one-shot HSE06 on r2SCAN+rVV10 orbitals and geometries gives a freestanding (111)-oriented ZrO2 thin film 5 cation layers thick, cut from the ferroelectric orthorhombic Pca2_1 phase (polar axis c, 1×2 cell, with 1 × (F⁻ added on the positive face and O replaced by F on the negative face) per 92 Å² cell) (remark: not checked against measurements; the k-mesh can miss a band edge) a χ (bulk CBM, P⁺ surface) of 2.30 eV and an electron affinity (EA) based on the bulk conduction band edge, on the face with negative polarisation charge of 2.82 eV.